Calculated properties

crystal, system, functional, remark, oxygen-17 quadrupolar coupling C_Q [MHz]
amorphous-phase InGaZnO4, "O atom (bonded to 1 In and 2 Ga at 1.84 to 2.17 Å), non-defective cell, melt-quench realization 8", r²SCAN with semicore states, such values missed their lab check; a learned potential made the glass, 4.96